Computed values

| Compound | Case | Functional | Remark | Result |
|---|---|---|---|---|
| low-density amorphous InGaZnO4 (5.53 g/cm³) | In atom (bonded to 5 O; 3.62 Å from the defect) at interstitial H (charge +1; as a hydroxyl; nearest metals Zn at 2.4 Å, Zn at 2.4 Å, Zn at 2.4 Å, Ga at 2.4 Å and In at 2.7 Å) | r²SCAN | such values missed their lab check, which had only other elements; a learned potential made the glass | ¹¹⁵In NQCC (C_Q) 220 MHz; asymmetry parameter of the nuclear quadrupole interaction 0.74 |
| α-quartz SiO2(0001) with 9.7 OH per nm², all in geminal Si(OH)2 pairs | etch step (*O)2Si(OH)2 + HF(g) + HF(g) → (*O)2SiF(OH) + HF(g) + H2O(g) (HF replacing OH, with a second HF as the proton's relay), cell area 1.44 nm² | RPBE//r²SCAN+rVV10 | not checked against measurements | E_coads of both molecules before reaction (negative if bound) -0.37 eV; reaction energy at infinite separation of both reactants and products -0.20 eV; ΔE_rxn (separated reactants → adsorbed products, before desorption) -0.90 eV; E_des of both gaseous products 0.69 eV |